Relaxed structures from a DFT study of these cases:
- an O vacancy with added H near the interface of monoclinic HfO2(001) on amorphous SiO2
- an O vacancy near the interface of monoclinic HfO2(001) on amorphous SiO2

They can include metastable forms and reference structures, such as a clean host or a free molecule. Learned potentials proposed many of the starting structures, and made any amorphous part.

A periodic cell (HHf50O177Si39, charge +4, net moment 1 μB), relaxed in r2SCAN:
267
Lattice="11.4649 0 0 0.1224 11.5557 0 0 0 26.6217" pbc="T T T"
O 10.499 1.866 0.048
O 0.541 4.113 0.036
O 2.932 8.677 0.112
O 7.944 8.875 0.117
O 3.493 11.358 0.141
O 5.971 4.186 0.161
O 1.26 6.755 0.255
O 2.769 2.306 0.511
O 0.608 9.318 0.499
O 7.432 0.328 0.579
O 9.629 5.287 0.593
Hf 5.687 11.387 0.624
O 5.591 6.822 0.798
Hf 3.62 6.797 0.882
Hf 10.007 9.035 0.94
Hf 0.748 2.27 1.198
Hf 7.697 4.589 1.161
Hf 9.126 0.825 1.333
Hf 4.555 3.184 1.433
Hf 0.141 5.617 1.576
Hf 2.396 10.114 1.569
O 8.24 2.793 1.707
Hf 6.841 8.028 1.673
O 1.181 0.344 1.778
O 3.535 4.951 1.762
O 5.795 9.734 1.844
O 10.637 7.393 2.013
O 5.398 1.477 2.363
O 10.098 10.734 2.38
O 0.887 3.797 2.538
O 7.766 6.174 2.468
O 3.276 8.352 2.598
O 10.767 1.788 2.702
O 6.229 4.092 2.734
O 8.595 8.699 2.716
O 3.814 10.966 2.84
O 1.594 6.294 2.913
O 8.106 0.624 3.22
O 3.467 2.881 3.232
O 10.332 5.165 3.259
O 1.22 9.763 3.284
O 5.887 7.624 3.486
Hf 0.186 0.038 3.627
Hf 7.098 2.345 3.608
Hf 2.568 4.675 3.727
Hf 9.501 7.002 3.697
Hf 4.809 9.372 3.761
Hf 3.934 1.077 4.029
Hf 8.645 10.368 4.046
Hf 10.822 3.391 4.125
Hf 6.287 5.729 4.147
Hf 1.753 7.97 4.144
O 1.899 0.825 4.421
O 6.625 10.1 4.43
O 8.804 3.079 4.472
O 4.291 5.432 4.5
O 11.215 7.605 4.594
O 5.84 1.374 5.013
O 10.512 10.588 5.032
O 1.259 3.686 5.108
O 8.193 5.962 5.116
O 3.64 8.301 5.223
O 11.107 1.507 5.318
O 6.558 3.85 5.344
O 8.927 8.42 5.376
O 4.355 10.769 5.399
O 2.046 6.123 5.471
O 3.557 2.128 5.881
O 8.249 11.385 5.873
O 10.452 4.407 5.967
O 5.934 6.681 6.039
O 1.351 9.016 5.968
Hf 1.55 1.801 6.262
Hf 8.452 4.074 6.317
Hf 10.828 8.664 6.339
Hf 6.27 11.059 6.253
Hf 3.908 6.43 6.389
Hf 9.875 0.453 6.672
Hf 5.278 2.844 6.658
Hf 7.716 7.348 6.728
Hf 0.716 5.117 6.788
Hf 3.076 9.711 6.787
O 8.92 2.253 7.135
O 6.751 9.192 7.075
O 2.125 11.501 7.052
O 4.372 4.644 7.19
O 11.252 6.912 7.276
O 6.153 1.153 7.629
O 10.839 10.324 7.641
O 1.607 3.421 7.719
O 8.532 5.691 7.769
O 0.056 1.346 7.92
O 3.981 7.972 7.913
O 6.985 3.658 7.983
O 4.796 10.582 8.01
O 2.363 5.984 8.098
O 9.266 8.229 8.078
O 8.723 0.059 8.496
O 4.177 2.529 8.458
O 11.083 4.756 8.63
O 1.972 9.356 8.583
O 6.567 7.009 8.703
Hf 5.742 8.825 8.772
Hf 1.026 11.182 8.849
Hf 7.864 1.867 8.88
Hf 3.288 4.326 8.981
Hf 10.127 6.529 9.081
Hf 4.63 0.788 9.196
Hf 0.108 2.956 9.346
Hf 7.055 5.173 9.428
Hf 9.338 9.867 9.358
Hf 2.317 7.595 9.518
O 2.712 0.236 9.658
O 9.599 2.431 9.842
O 7.27 9.544 9.852
O 5.096 4.787 9.959
O 0.469 7.105 9.966
H 3.827 9.924 10.146
O 11.206 10.185 10.166
O 6.454 0.702 10.265
O 1.995 3.3 10.313
O 8.884 5.331 10.404
O 0.442 1.043 10.498
O 7.272 3.199 10.532
O 4.518 9.358 10.55
O 2.982 5.806 10.681
O 9.668 7.863 10.788
O 4.272 1.762 10.991
O 8.961 10.948 11.161
O 11.205 3.863 11.256
O 2.087 8.747 11.299
Hf 2.276 1.314 11.444
Hf 9.171 3.571 11.589
O 6.667 6.129 11.591
Hf 7.147 10.354 11.723
Hf 6.115 2.071 11.816
Hf 4.775 5.597 11.832
Hf 11.509 8.138 11.832
Hf 10.769 11.521 11.807
Hf 1.486 4.573 12.095
O 3.102 11.29 12.274
Hf 8.406 6.94 12.482
O 5.036 3.732 12.638
O 7.676 8.744 12.552
Hf 3.493 9.495 12.579
O 1.452 6.714 12.66
O 11.034 9.808 12.698
O 9.64 1.602 12.795
O 7.207 0.586 12.939
O 2.51 2.837 12.856
O 4.061 7.438 12.9
O 7.597 2.989 13.03
O 5.45 10.452 12.994
O 0.745 0.592 13.057
O 9.308 4.875 13.11
O 10.493 6.968 13.24
O 3.242 5.172 13.381
O 4.745 1.473 13.58
Si 3.939 2.973 13.634
Si 2.761 6.692 13.617
Si 8.264 1.652 13.678
O 0.396 4.61 13.689
Si 10.538 5.462 14.019
O 1.774 9.694 14.109
Si 5.242 11.526 14.228
O 8.115 6.839 14.435
Si 0.933 11.226 14.372
O 4.032 10.732 14.958
O 10.95 10.943 15.036
O 2.464 7.348 15.059
O 3.812 3.293 15.156
O 8.222 1.617 15.289
O 6.139 0.21 15.421
O 1.73 0.357 15.514
Si 1.694 8.702 15.5
O 9.045 9.08 15.502
O 10.39 5.298 15.606
Si 8.293 7.65 15.816
O 0.138 8.538 15.783
Si 10.449 9.696 15.977
Si 3.031 11.049 16.226
Si 6.912 1.355 16.28
O 6.029 2.714 16.415
O 6.829 7.887 16.411
Si 4.619 3.529 16.54
O 2.455 9.574 16.627
O 4.768 5.125 16.692
O 9.124 6.925 17.023
Si 10.307 5.826 17.148
O 3.578 0.329 17.399
O 10.414 10.207 17.478
O 3.612 2.963 17.648
O 0.25 6.514 17.562
O 4.621 7.676 17.621
O 7.216 0.756 17.736
Si 6.114 8.319 17.784
Si 4.28 6.107 17.908
O 6.287 9.916 17.859
O 2.709 5.938 18.153
O 10.047 4.687 18.296
Si 3.162 1.597 18.368
O 1.582 1.522 18.643
Si 7.08 11.027 18.737
Si 1.286 6.318 18.797
Si 10.153 10.5 19.047
O 5.152 5.609 19.173
O 6.725 7.711 19.164
O 8.546 10.58 19.27
O 10.794 0.307 19.431
O 1.421 7.675 19.639
O 4.046 1.535 19.685
Si 10.787 4.332 19.737
O 0.723 5.145 19.75
Si 0.46 1.387 19.823
O 11.13 2.777 19.939
O 10.818 9.308 19.916
Si 6.253 6.428 20.028
O 6.082 11.296 19.974
O 7.523 5.51 20.359
Si 0.797 8.864 20.51
O 1.886 10.075 20.475
Si 4.896 0.677 20.745
O 9.89 4.773 21.017
O 1.262 0.958 21.188
O 5.517 6.819 21.431
O 5.847 1.679 21.567
Si 8.41 4.981 21.601
Si 2.258 11.191 21.604
O 3.871 11.464 21.626
O 5.237 4.195 21.927
O 7.769 3.568 22.135
O 0.592 8.439 22.068
Si 6.261 3.007 22.348
Si 5.048 5.702 22.498
O 8.357 6.102 22.809
O 3.548 5.877 23.021
O 1.742 10.588 23.047
Si 0.784 9.303 23.414
O 5.976 5.804 23.835
O 6.064 2.576 23.916
Si 7.379 6.534 24.036
O 10.82 9.775 24.001
O 10.16 0.696 24.292
O 7.149 8.109 24.294
O 11.377 2.971 24.374
O 1.629 4.935 24.351
Si 3.186 5.27 24.476
O 8.304 10.396 24.475
O 3.614 1.392 24.645
O 1.381 8.372 24.606
O 3.984 3.901 24.84
O 10.582 5.417 24.773
Si 9.832 10.765 24.774
Si 4.793 2.525 24.87
Si 0.322 4.388 25.04
Si 11.132 1.608 25.153
Si 7.299 9.4 25.263
O 8.047 5.958 25.444
O 1.143 1.032 25.671
O 3.541 6.275 25.655
O 5.96 10.191 25.687
Si 9.629 6.171 25.814
Si 2.759 1.083 25.98
O 10.111 7.674 26.034
Si 1.435 8.228 26.197
O 5.269 2.021 26.387
O 9.965 10.797 26.412

A periodic cell (HHf50O177Si39, charge +2, net moment 1 μB), relaxed in r2SCAN:
267
Lattice="11.4649 0 0 0.1224 11.5557 0 0 0 26.6217" pbc="T T T"
O 0.529 4.104 0.039
O 10.481 1.863 0.085
O 2.886 8.669 0.096
O 7.934 8.868 0.107
O 3.441 11.342 0.102
O 1.192 6.754 0.221
O 6.111 4.186 0.291
O 2.768 2.317 0.502
O 9.64 5.316 0.544
O 0.587 9.329 0.511
O 7.448 0.287 0.594
Hf 5.68 11.425 0.629
O 5.481 7.031 0.734
Hf 3.569 6.805 0.906
Hf 9.99 9.042 0.955
Hf 0.767 2.261 1.2
Hf 7.726 4.533 1.213
Hf 9.116 0.819 1.372
Hf 4.689 3.213 1.358
Hf 0.124 5.607 1.568
Hf 2.394 10.119 1.55
Hf 6.811 8.04 1.667
O 1.178 0.338 1.779
O 8.282 2.726 1.795
O 3.587 4.941 1.755
O 5.818 9.769 1.884
O 10.626 7.385 2.008
O 5.446 1.48 2.355
O 10.114 10.725 2.393
O 0.893 3.8 2.532
O 7.732 6.201 2.46
O 3.271 8.371 2.585
O 10.795 1.778 2.729
O 8.601 8.704 2.722
O 6.273 4.062 2.812
O 3.814 10.983 2.824
O 1.629 6.295 2.862
O 3.505 2.879 3.209
O 10.309 5.144 3.237
O 8.115 0.586 3.26
O 1.22 9.757 3.279
O 5.864 7.615 3.488
Hf 0.193 0.028 3.635
Hf 7.122 2.322 3.643
Hf 2.6 4.65 3.684
Hf 9.488 6.997 3.687
Hf 4.813 9.38 3.752
Hf 3.948 1.094 4.007
Hf 10.836 3.381 4.129
Hf 6.298 5.725 4.147
Hf 1.757 7.961 4.126
Hf 8.651 10.341 4.069
O 1.912 0.817 4.418
O 8.83 3.053 4.509
O 4.3 5.419 4.495
O 6.632 10.074 4.457
O 11.214 7.584 4.583
O 5.842 1.349 5.026
O 10.519 10.576 5.046
O 1.276 3.671 5.093
O 8.203 5.948 5.116
O 3.632 8.285 5.198
O 11.119 1.494 5.334
O 6.576 3.828 5.377
O 2.046 6.113 5.448
O 8.932 8.406 5.377
O 4.358 10.751 5.403
O 3.566 2.115 5.876
O 1.349 9.014 5.945
O 8.254 11.356 5.908
O 10.469 4.403 5.966
O 5.94 6.654 6.042
Hf 1.565 1.781 6.261
Hf 8.462 4.06 6.332
Hf 10.835 8.647 6.335
Hf 6.268 11.03 6.269
Hf 3.912 6.402 6.37
Hf 9.883 0.44 6.687
Hf 5.287 2.817 6.666
Hf 7.72 7.329 6.739
Hf 0.736 5.1 6.772
Hf 3.076 9.691 6.769
O 6.737 9.16 7.076
O 2.139 11.491 7.066
O 8.927 2.242 7.152
O 4.359 4.605 7.17
O 11.28 6.895 7.268
O 6.155 1.123 7.645
O 10.845 10.306 7.647
O 1.611 3.402 7.706
O 8.559 5.668 7.772
O 0.064 1.321 7.93
O 3.98 7.981 7.851
O 6.987 3.645 7.994
O 4.791 10.551 8.039
O 2.399 5.966 8.079
O 9.296 8.209 8.063
O 8.758 0.065 8.522
O 4.18 2.493 8.466
O 1.959 9.326 8.549
O 11.108 4.74 8.631
O 6.614 7.004 8.666
Hf 5.732 8.803 8.79
Hf 7.851 1.851 8.887
Hf 1.033 11.146 8.861
Hf 3.275 4.282 8.972
Hf 10.174 6.522 9.077
Hf 4.6 0.747 9.219
Hf 0.094 2.924 9.339
Hf 7.062 5.177 9.429
Hf 9.342 9.844 9.359
Hf 2.405 7.588 9.474
O 2.674 0.252 9.685
O 9.585 2.435 9.847
O 7.318 9.547 9.777
O 5.075 4.832 9.905
O 0.507 7.102 9.963
O 11.221 10.133 10.192
O 6.436 0.688 10.274
O 1.97 3.22 10.292
O 8.901 5.338 10.412
O 0.396 1.011 10.509
O 7.262 3.198 10.53
O 2.862 5.646 10.694
O 9.676 7.864 10.771
H 4.78 8.352 10.811
O 4.938 9.376 10.851
O 4.256 1.74 11.007
O 2.176 8.796 11.232
O 8.933 10.9 11.176
O 11.205 3.845 11.261
Hf 2.238 1.312 11.455
Hf 9.168 3.574 11.588
O 6.677 6.103 11.554
Hf 4.728 5.697 11.749
Hf 7.059 10.325 11.686
Hf 6.097 2.084 11.813
Hf 11.545 8.165 11.778
Hf 10.731 11.5 11.811
Hf 1.495 4.575 12.049
Hf 8.413 6.936 12.427
O 3.112 11.372 12.398
O 7.626 8.713 12.498
Hf 3.54 9.558 12.503
O 5.023 3.785 12.567
O 1.461 6.784 12.639
O 11.062 9.806 12.713
O 9.628 1.608 12.788
O 2.507 2.867 12.846
O 7.202 0.593 12.919
O 7.585 3.004 13.032
O 4.04 7.508 12.962
O 0.706 0.61 13.066
O 9.323 4.879 13.107
O 5.462 10.498 13.093
O 10.488 6.994 13.198
O 3.245 5.219 13.358
O 4.767 1.551 13.6
Si 3.947 3.055 13.594
Si 2.742 6.731 13.626
Si 8.247 1.656 13.66
O 0.433 4.682 13.679
Si 10.557 5.5 13.985
O 1.769 9.725 14.133
Si 5.09 0.044 14.269
O 8.106 6.848 14.401
Si 0.905 11.233 14.371
O 4.008 10.842 15.032
O 10.906 10.959 15.024
O 3.836 3.365 15.127
O 2.412 7.347 15.086
O 8.223 1.648 15.28
O 6.127 0.276 15.452
Si 1.676 8.728 15.501
O 9.013 9.086 15.497
O 1.651 0.372 15.557
O 10.396 5.335 15.579
Si 8.264 7.648 15.781
O 0.116 8.569 15.797
Si 10.415 9.713 15.962
Si 6.921 1.411 16.28
Si 2.974 11.087 16.261
O 6.046 2.779 16.433
O 6.803 7.872 16.398
Si 4.625 3.579 16.516
O 2.431 9.592 16.645
O 4.76 5.176 16.685
O 9.084 6.923 17.003
Si 10.284 5.845 17.116
O 3.501 0.348 17.463
O 10.355 10.232 17.467
O 3.609 2.997 17.612
O 0.203 6.557 17.566
O 4.601 7.719 17.624
O 7.225 0.801 17.738
Si 6.111 8.33 17.773
O 6.333 9.922 17.838
Si 4.244 6.15 17.89
O 2.67 5.981 18.115
O 10.036 4.691 18.258
Si 3.139 1.663 18.374
O 1.559 1.639 18.658
Si 7.075 11.063 18.72
Si 1.253 6.35 18.78
Si 10.135 10.537 19.035
O 5.078 5.635 19.173
O 6.691 7.711 19.165
O 8.533 10.637 19.297
O 10.797 0.34 19.397
O 1.399 7.699 19.634
O 4.026 1.622 19.694
Si 10.757 4.359 19.712
O 0.701 5.162 19.724
Si 0.437 1.433 19.823
O 10.806 9.348 19.904
O 6.026 11.321 19.917
O 11.078 2.805 19.958
Si 6.199 6.427 20.024
O 7.455 5.476 20.322
Si 0.784 8.896 20.5
O 1.874 10.106 20.46
Si 4.88 0.723 20.719
O 9.849 4.824 20.971
O 1.238 0.984 21.18
O 5.476 6.805 21.434
O 5.881 1.69 21.52
Si 8.372 5.007 21.571
Si 2.243 11.221 21.596
O 3.854 11.507 21.599
O 5.235 4.179 21.947
O 0.582 8.467 22.053
O 7.766 3.593 22.151
Si 6.266 2.997 22.362
Si 5.043 5.687 22.523
O 8.33 6.175 22.722
O 1.729 10.609 23.031
O 3.551 5.823 23.067
Si 0.761 9.33 23.407
O 6.002 5.816 23.825
O 6.055 2.495 23.9
Si 7.391 6.586 23.995
O 10.788 9.808 23.954
O 10.127 0.707 24.311
O 1.692 4.734 24.346
O 7.116 8.153 24.257
O 11.251 2.995 24.397
Si 3.215 5.194 24.527
O 8.283 10.41 24.482
O 3.521 1.432 24.578
O 1.344 8.401 24.598
O 10.681 5.504 24.757
Si 9.811 10.77 24.784
Si 4.794 2.443 24.881
O 4.11 3.896 24.928
Si 0.324 4.376 25.046
Si 11.087 1.623 25.184
O 8.114 6.017 25.346
Si 7.275 9.413 25.273
O 1.115 1.076 25.675
O 3.465 6.247 25.677
O 5.94 10.201 25.694
Si 9.667 6.218 25.782
Si 2.749 1.104 25.967
O 10.128 7.728 26.012
Si 1.387 8.234 26.193
O 5.201 1.843 26.358
O 9.97 10.785 26.41

A periodic cell (HHf50O177Si39, charge -1), relaxed in r2SCAN:
267
Lattice="11.4649 0 0 0.1224 11.5557 0 0 0 26.6217" pbc="T T T"
O 10.496 1.848 0.107
O 0.529 4.098 0.062
O 2.877 8.662 0.092
O 7.937 8.853 0.123
O 3.456 11.339 0.096
O 1.171 6.746 0.211
O 6.152 4.188 0.308
O 2.771 2.317 0.509
O 9.642 5.315 0.541
O 0.584 9.326 0.517
O 7.453 0.277 0.611
Hf 5.68 11.427 0.707
O 5.457 7.045 0.752
Hf 3.549 6.804 0.965
Hf 9.993 9.034 0.994
Hf 0.777 2.254 1.237
Hf 7.755 4.513 1.259
Hf 9.119 0.806 1.411
Hf 4.729 3.215 1.4
Hf 0.13 5.604 1.604
Hf 2.408 10.116 1.561
Hf 6.82 8.008 1.7
O 1.193 0.334 1.772
O 8.312 2.708 1.81
O 3.616 4.923 1.755
O 5.865 9.757 1.904
O 10.628 7.374 2.011
O 5.469 1.46 2.358
O 10.127 10.708 2.395
O 7.744 6.187 2.477
O 0.912 3.792 2.554
O 3.292 8.373 2.569
O 10.811 1.766 2.744
O 8.613 8.687 2.737
O 6.295 4.037 2.833
O 1.679 6.29 2.828
O 3.858 10.983 2.787
O 3.548 2.877 3.231
O 10.326 5.14 3.244
O 8.133 0.575 3.28
O 1.244 9.757 3.267
O 5.877 7.6 3.502
Hf 0.215 0.026 3.663
Hf 7.152 2.318 3.704
Hf 2.624 4.643 3.718
Hf 9.49 6.995 3.742
Hf 4.837 9.377 3.772
Hf 3.977 1.078 4.041
Hf 1.774 7.956 4.142
Hf 8.664 10.322 4.114
Hf 10.861 3.377 4.175
Hf 6.321 5.713 4.202
O 1.938 0.816 4.402
O 8.859 3.057 4.516
O 4.324 5.406 4.49
O 6.654 10.038 4.478
O 11.228 7.575 4.572
O 5.865 1.355 5.028
O 10.546 10.585 5.039
O 1.317 3.664 5.107
O 8.225 5.957 5.133
O 3.647 8.277 5.167
O 11.155 1.498 5.337
O 6.612 3.819 5.395
O 2.068 6.107 5.427
O 8.955 8.416 5.396
O 4.38 10.752 5.367
O 3.596 2.076 5.901
O 1.361 9.007 5.902
O 8.275 11.34 5.918
O 10.506 4.401 5.973
O 5.954 6.627 6.065
Hf 1.594 1.76 6.296
Hf 6.285 10.962 6.337
Hf 8.485 4.09 6.377
Hf 3.924 6.385 6.413
Hf 10.855 8.631 6.366
Hf 9.898 0.446 6.708
Hf 5.324 2.787 6.714
Hf 0.787 5.085 6.814
Hf 3.102 9.672 6.766
Hf 7.678 7.388 6.853
O 2.131 11.466 7.022
O 8.969 2.262 7.144
O 6.731 9.163 7.15
O 4.38 4.567 7.156
O 11.32 6.868 7.241
O 6.213 1.089 7.646
O 10.857 10.308 7.629
O 1.659 3.365 7.717
O 8.58 5.669 7.792
O 3.995 7.988 7.777
O 0.09 1.309 7.942
O 7.019 3.644 8.006
O 4.802 10.566 7.96
O 2.458 5.94 8.064
O 9.367 8.202 8.057
O 8.799 0.087 8.505
O 4.272 2.461 8.517
O 1.906 9.302 8.457
O 11.159 4.709 8.633
O 6.658 7.04 8.719
Hf 7.897 1.877 8.914
Hf 1.064 11.123 8.865
Hf 3.316 4.245 9.007
Hf 10.249 6.524 9.098
Hf 5.593 8.839 9.077
Hf 4.678 0.664 9.256
Hf 0.163 2.894 9.383
Hf 9.359 9.856 9.362
Hf 7.096 5.221 9.465
Hf 2.556 7.654 9.5
O 2.683 0.32 9.6
O 7.381 9.53 9.754
H 3.884 9.575 9.836
O 9.639 2.428 9.869
O 5.112 4.823 9.893
O 0.549 7.097 9.922
O 6.554 0.792 10.245
O 11.258 10.116 10.192
O 2.022 3.162 10.306
O 8.98 5.354 10.425
O 4.523 7.535 10.438
O 0.448 0.98 10.546
O 7.337 3.249 10.546
O 2.837 5.559 10.676
O 9.697 7.874 10.755
O 4.312 1.647 11.053
O 8.979 10.962 11.119
O 2.097 8.746 11.168
O 11.257 3.853 11.274
Hf 2.316 1.177 11.511
Hf 9.219 3.599 11.596
O 6.75 6.051 11.558
Hf 7.069 10.37 11.641
Hf 4.729 5.862 11.672
Hf 0.141 8.19 11.728
Hf 6.139 2.144 11.8
Hf 3.973 9.401 11.774
Hf 10.761 11.488 11.829
Hf 1.565 4.558 12.057
O 3.093 11.081 12.199
Hf 8.448 6.971 12.391
O 7.615 8.719 12.45
O 5.033 3.792 12.541
O 1.465 6.803 12.616
O 11.017 9.79 12.712
O 9.662 1.605 12.818
O 2.54 2.845 12.85
O 7.21 0.626 12.893
O 4.035 7.665 12.985
O 0.751 0.613 13.127
O 7.625 3.028 13.052
O 9.368 4.881 13.127
O 5.458 10.454 13.058
O 10.508 7.013 13.201
O 3.305 5.346 13.321
O 4.76 1.522 13.601
Si 8.262 1.658 13.645
Si 3.993 3.036 13.552
Si 2.749 6.855 13.595
O 0.487 4.704 13.699
Si 10.609 5.525 13.966
Si 5.156 11.539 14.225
O 1.621 9.803 14.269
O 8.109 6.868 14.392
Si 0.859 11.265 14.454
O 10.811 11.016 15.046
O 3.851 3.416 15.076
O 2.335 7.387 15.079
O 3.935 10.963 15.074
O 8.203 1.63 15.275
O 6.133 0.191 15.388
Si 1.623 8.773 15.53
O 8.966 9.108 15.548
O 10.426 5.355 15.576
O 1.546 0.398 15.707
Si 8.252 7.646 15.77
O 11.531 8.615 15.933
Si 10.367 9.76 15.984
Si 6.886 1.339 16.222
Si 2.914 11.091 16.301
O 5.994 2.696 16.426
O 6.788 7.838 16.415
Si 4.6 3.54 16.482
O 4.773 5.126 16.741
O 2.432 9.579 16.702
O 9.064 6.914 17.006
Si 10.277 5.854 17.098
O 10.263 10.32 17.486
O 3.444 0.304 17.556
O 3.546 2.963 17.555
O 0.183 6.564 17.596
O 4.586 7.678 17.647
O 7.204 0.751 17.698
Si 6.093 8.295 17.777
Si 4.224 6.112 17.908
O 6.305 9.885 17.874
O 2.648 5.956 18.14
O 10.029 4.696 18.255
Si 3.093 1.662 18.377
O 1.515 1.669 18.696
Si 7.04 11.056 18.713
Si 1.236 6.355 18.792
Si 10.084 10.564 19.056
O 5.025 5.619 19.225
O 6.669 7.681 19.18
O 8.483 10.652 19.357
O 10.746 0.358 19.463
O 1.388 7.707 19.65
O 3.985 1.694 19.707
Si 10.733 4.379 19.712
O 0.68 5.176 19.751
Si 0.398 1.452 19.854
O 10.781 9.359 19.896
O 5.975 11.364 19.891
O 11.04 2.825 19.994
Si 6.163 6.413 20.044
O 7.413 5.451 20.333
Si 0.758 8.912 20.495
O 1.841 10.13 20.46
Si 4.843 0.768 20.702
O 9.821 4.851 20.969
O 1.203 1.002 21.212
O 5.857 1.712 21.52
O 5.463 6.81 21.463
Si 8.347 5.017 21.579
Si 2.216 11.238 21.6
O 3.825 11.535 21.583
O 5.224 4.191 21.983
O 0.562 8.483 22.051
O 7.756 3.6 22.17
Si 6.253 3.004 22.384
Si 5.034 5.699 22.561
O 8.304 6.202 22.709
O 1.724 10.608 23.033
O 3.543 5.838 23.104
Si 0.746 9.335 23.415
O 6.004 5.833 23.848
O 6.06 2.484 23.913
O 10.771 9.821 23.941
Si 7.392 6.614 24.007
O 10.125 0.708 24.331
O 7.103 8.175 24.269
O 11.245 2.991 24.423
O 1.702 4.702 24.368
O 8.276 10.414 24.5
O 3.53 1.446 24.593
Si 3.214 5.196 24.568
O 1.329 8.406 24.6
O 10.698 5.505 24.765
Si 9.804 10.77 24.806
Si 4.805 2.447 24.913
O 4.139 3.908 24.928
Si 0.328 4.369 25.077
Si 11.094 1.614 25.211
O 8.138 6.033 25.326
Si 7.267 9.425 25.313
O 1.127 1.059 25.657
O 3.451 6.246 25.712
O 5.936 10.214 25.728
Si 9.683 6.228 25.792
Si 2.756 1.104 25.983
O 10.136 7.739 26.006
Si 1.376 8.229 26.204
O 5.216 1.854 26.38
O 9.976 10.772 26.419
